Crystal & Symmetry & System & Functional & Remark & Electron capture barrier from Marcus theory (initial charge state +2) [eV] & Classical barrier for hole capture at charge state +1 (configuration-coordinate diagram) [eV] & Activation barrier for capture of a hole at charge +1, Marcus model [eV] \\
\hline
alpha-Al2O3 & R-3c & Nb on Al's site, net spin 0 μB at charge +2 and 1 μB at charge +1 & HSE06 & such barriers missed their lab check, and real ones can be far lower & 2.23 & 1.32 & 1.12 \\